At the r2SCAN meta-GGA level, BAs (F-43m, No. 216) (under [110] uniaxial tensile stress) shows a B-As bond length (most elongated bond of this type) under a tensile strain of 0% of 2.072 angstrom, a B-As bond length (most elongated bond of this type) under a tensile strain of 1% of 2.082 angstrom, a B-As bond length (most elongated bond of this type) under a tensile strain of 2.5% of 2.098 angstrom, a B-As bond length (most elongated bond of this type) under a tensile strain of 5% of 2.125 angstrom, a B-As bond length (most elongated bond of this type) under a tensile strain of 7.5% of 2.154 angstrom and a B-As bond length (most elongated bond of this type) under a tensile strain of 10% of 2.183 angstrom.